Al3 Ga1 P2 Sb2 in Amm2; PET-MAD-S 1.6 (machine-learned potential); Debye temperature from elastic constants 346.7 K
C2 Sn2 Ti1 Zr3 in P3m1, under uniaxial strain of +3.6% in the [11-20] direction; LDA; DOS within ~0.2 eV of E_F 0.438 states/eV per atom
BaCrS2O8 in R-3; PBEsol; magnetic moment 0.33 μB/atom
H3 Li3 O3 W1 in R3; MACE-MPA-0 (machine-learned potential) (remark: without LO-TO splitting); highest optical phonon frequency at Γ 1492 1/cm
Ru1 Ta6 V1 in I4/mmm; r2SCAN; a-axis lattice constant 4.548 angstrom; lattice parameter c 13.03 angstrom; density 15.25 g/cm^3; mean distance to the closest neighbouring atom 2.767 angstrom
As6 Au1 Ga2 Sb3 in P3m1; HSE06+D3(BJ); computed band-gap energy 0.00 eV
CoReSe4 in Cmmm; MVS; computed band-gap energy 0.00 eV
NiAs-type ScTe in P63/mmc, -1.6% uniaxial strain along [11-20]; PBEsol; volume 24.4 Å^3/atom
Au1 Co2 Cu1 Pt4 in P4mm; r2SCAN; formation energy per atom -0.11 eV/atom
Al1 Cu1 Ti4 in P4/mmm; PBEsol; formation energy per atom -0.19 eV/atom
Mg5 S1 Te4 in Imm2; PBEsol; v_t (polycrystal) 1.886 km s⁻¹; Debye temperature from elastic constants 201.4 K
Ba2CdPb7 in P-4m2, on the lattice of Ba2CdIn7; PBEsol; DOS within ~0.2 eV of E_F 0.405 states/eV per atom